| Formula | Symmetry | System | Method | Result |
|---|---|---|---|---|
| (100)-oriented KP surface | P2_12_12_1 | 9.0 Å slab | HISS | E_vac − E_VBM 2.75 eV |
| (110)-oriented Nb5S2 surface | I4/mmm | 4.7 Å slab | DFT-HSE06 | D(E) averaged from about 0.2 eV below to about 0.2 eV above E_F 0.605 states/eV per atom |
| hexagonal VB2 | - | Mo_V, sublattice concentration 1/8 | DFT-r2SCAN | substitution energy 1.53 eV |
| Ga6N2PAs3 | P1 | O_N (site 2 of 2), sublattice concentration 1/4 | DFT-r2SCAN | substitution energy -1.95 eV |